## monoclinic ZrO2 (No. 14), Y at the Zr position adjacent to an O vacancy, charge 0, spin 1/2, on the O site with 3 Zr at a mean 2.09 Å, about C1 symmetry, nucleus: Zr with 6 O at 2.04 to 2.26 Å, with the most spin
HSE06 results
remark: hardly checked against measurements for such a metal; the orbital term is left out, and may be large; the isotropic part lacks core polarization
b(⁹¹Zr) (axial hf coupling, A∥ = a + 2b): -15.2 MHz

## *CH3CH2I → *C2H5 + *I on CH2CHCHCH2*-precovered Mo(110), 1.8 CH2CHCHCH2* nm⁻², simulation cell of 1.12 nm² in the surface plane
r²SCAN+rVV10//rev-vdW-DF2 results
remark: not checked against measurements; the layer has a lower arrangement that the search missed
energy change of the surface reaction, each species adsorbed on its own: -2.37 eV

## aqueous conversion of [Ce(C6H8N3O2)(H2O)7]²⁺ (tricapped trigonal prismatic, doublet, ligand bound by 1 amine N and 1 carboxyl O, protonated at ring N) to [Ce(C6H8N3O2)(H2O)5]²⁺ (square antiprismatic, doublet, ligand bound by 1 amine N, 1 carboxyl O and 1 ring N, protonated at ring N), balanced by liquid water; ligand, in any protonation state: L-histidinate
LC-ωPBE-D3(BJ)/SMD//B3LYP-D4 with no outer waters results
remark: not checked against measurements
ΔG°(25 °C): -20.5 kJ/mol

## α-cristobalite SiO2(101) with 4.9 single silanols per nm², reaction O-V(NMe2)3* → O-VH(NMe2)2* + MeN=CH2 (β-hydride elimination; following O-H* + V(NMe2)4 → O-V(NMe2)3* + HNMe2; the grafted V is bonded to one O of the surface), 1.63 nm² cell
ωB97M-V//r²SCAN+rVV10 results
remark: not checked against measurements; the initial surface has a lower form; the reference surface isn't in its lowest form
ΔE to the non-interacting products (reaction energy): 2.04 eV
ΔE_rxn (separated products, best site found): 2.03 eV
reaction energy with products still adsorbed: 1.19 eV

## ordered Mg0.25Zn0.75Se (No. 215), Ru at an interstitial site, ordered phase of the alloy
HSE06 results
remark: a lower state may be missing; this method missed its lab check on levels
ZPL energy for electron capture by the +2 charge state: 1.58 eV
relaxation energy E_rel (electron capture, initial charge +2): 0.53 eV
mean phonon energy of the q → q − 1 electron-capture transition with q = +2: 20 meV
lower bound on the electron–phonon coupling strength (Huang–Rhys S) for electron capture at defect charge +2: 26.5
classical nonradiative multiphonon (NMP) barrier for electron capture in charge state +2: 0.53 eV
PL peak position for radiative electron capture by the +2 charge state: 1.05 eV

## bare Pt(111) slab, adsorbed product of the step Co(C5H5)(CO)* → Co(C5H5)* + CO* (earlier: CoCp(CO)2 dissociates at its bond to CO), adsorbate coverage of 0.94 per nm²
r²SCAN on r²SCAN+rVV10 geometries results
remark: the program warned about the relaxation's electronic state; the product may have lower forms
surface work function in the presence of the adsorbate: 5.12 eV

## free-standing (001) slab of polar orthorhombic (Pca21) HfO2 with 6 cation layers, polarization along the c axis, (1×2) surface cell, 1 O²⁻ added to the positive side and 1 removed from the negative side per 52 Å²
LDA on r²SCAN+rVV10 geometries results
remark: not checked against measurements; it may have no barrier to the lower form; only metastable
surface energy (mean of both faces): 2.22 J/m²
energy above the bulk monoclinic (P21/c) polymorph: 654.4 meV per cation
electron potential energy in vacuum outside the positive polar surface minus that outside the negative one: -0.49 eV

## aqueous oxidation of the Si-Si bond of SiH(OSiH3)2-SiH3 (a cluster model of silicon's native oxide) by H2SO5, 3 additional explicit water molecules, 1 M preassociated etchant, single-step oxidation
LC-ωPBE-D3(BJ)/SMD//B3LYP-D4 results
remark: this method missed its lab check
free energy of the pre-reaction complex with respect to the isolated reactants at 25 °C: 26.5 kJ/mol
free-energy barrier relative to infinitely separated reactants, 2 Si-O bonds form, Si-Si breaks, O-O breaks, 2 H transfers, 25 °C: 96.2 kJ/mol
product-complex free energy at 25 °C, referenced to the free reactants: -521.3 kJ/mol